{"formula": "Ga3Al2P5", "sg": "Imm2", "case": "(010) surface, 9.6 Å film", "xc": "HSEsol", "calculated energy gap [eV]": 1.6}